First-principles data

Task: estimate the PET-OMat-S (machine-learned potential) result for monoclinic BiIn2LaTeS3 (space group Pm, no. 6).
Answer: volume 30.8 Å3/atom